{"formula": "InAl3P4", "sg": "P-43m", "case": "ruthenium substituting for aluminum, atomically ordered alloy", "xc": "DD-RSH-CAM", "remark": "less sure for a partly filled d or f shell; a charge may not be stable", "(−2/−1) level relative to the valence band maximum [eV]": 2.25, "(−2/−1) level's depth below the conduction band minimum [eV]": 0.30}
{"formula": "InAlP2", "sg": "P-4m2", "case": "Sb on P's site", "xc": "DD-RSH-CAM", "remark": "not converged with the cell's size", "(0/+1) level relative to the valence band maximum [eV]": 0.12, "(0/+1) level's depth below the conduction band minimum [eV]": 2.26}
{"formula": "quartz (silicon dioxide)", "sg": "P3221", "case": "pair made of phosphorus substituting for silicon and interstitial hydrogen, M_tot = 1 μ_B at q = -1, M_tot = 0 μ_B at q = -2, metastable state at q = -1", "xc": "HSE06", "remark": "one charge is never the lowest (negative U); the pair isn't bound at some charges", "(−2/−1) level relative to the valence band maximum [eV]": 4.84, "(−2/−1) level's depth below the conduction band minimum [eV]": 2.98}
{"formula": "rutile stannic oxide", "case": "silver substituting for tin, μ_tot(q = +1) = 0 μB, μ_tot(q = 0) = 1 μB", "xc": "HISS", "remark": "this method missed its lab check", "(0/+1) level relative to the valence band maximum [eV]": 1.18, "(0/+1) level's depth below the conduction band minimum [eV]": 2.87}
{"formula": "bixbyite indium sesquioxide", "case": "sodium substituting for indium, at the In site with 6 O neighbors (average distance 2.19 Å), spin moment 1 μB in the +1 charge state and 0 μB in the 0 charge state", "xc": "HISS", "remark": "the same atoms are lower as another defect; the host itself traps this carrier about as well; this method missed its lab check", "(0/+1) level relative to the valence band maximum [eV]": 0.94, "(0/+1) level's depth below the conduction band minimum [eV]": 2.60}
{"formula": "beta-Ga2O3", "sg": "C2/m", "case": "N on O's site next to a vacancy of O, on the O site with 4 Ga neighbours at a mean 2.01 Å and the O site with 4 Ga neighbours at a mean 2.01 Å, net spin 1 μB at charge +2 and 0 μB at charge +1, in a metastable form at charge +2", "xc": "DD-r²SCAN", "(+1/+2) level relative to the valence band maximum [eV]": 1.87, "(+1/+2) level's depth below the conduction band minimum [eV]": 3.67}
{"formula": "Al8SbAs7", "sg": "F-43m", "case": "Cd on Al's site, an ordered alloy, on the 16e site with 3 As + 1 Sb neighbours at a mean 2.49 Å", "xc": "DD-RSH-CAM", "remark": "this method missed its lab check", "(−1/0) level relative to the valence band maximum [eV]": 0.83, "(−1/0) level's depth below the conduction band minimum [eV]": 0.95}
{"formula": "anatase titania", "case": "cobalt substituting for titanium, M_tot = 3 μ_B at q = +2, M_tot = 2 μ_B at q = +1, metastable state at q = +1", "xc": "r2SCAN", "remark": "the same atoms are lower as another defect; the spin is unsure; the host itself traps this carrier about as well; this method missed its lab check", "(+1/+2) level relative to the valence band maximum [eV]": 0.14, "(+1/+2) level's depth below the conduction band minimum [eV]": 2.38}